Computed values

BaPb2SrO4 (Cmmm)
functional: MACE-MPA-0 (machine-learned potential)
remark: doubtful: the cell and its end members may not have kept one structure
energy of mixing from Ba3SrO4 and Pb3SrO4 in the Cmmm structure: -21.72 meV/atom